Computed values

1. tetragonal SnZrO3 (P4mm), uniaxially strained by -0.5% along [110]: DFT (PBEsol) mean electron effective mass 0.33 m_e